crystal	symmetry	functional	remark	mixing enthalpy with respect to P21/m CoPtNi2Si4 and P21/m CoIrNi2Si4 [meV/atom]
Co2IrPtNi4Si8	Pm, No. 6	WC	doubtful: it includes the strain energy of another functional's geometry	-1.085